compound & space group & functional & calculated E$_{gap}$ [eV] \\
\hline
Ru$_{3}$Ti$_{3}$AsP$_{2}$ & Cm, No. 8 & r²SCAN+rVV10 & 0.00 \\